Within r2SCAN+D3(BJ), Ge4TeS3Se4 (space group P1) (remark: doubtful: it includes the strain energy of another functional's geometry) is found to have a mixing enthalpy with respect to P21/c GeSSe and P21/c GeTeSe of 11.33 meV per atom.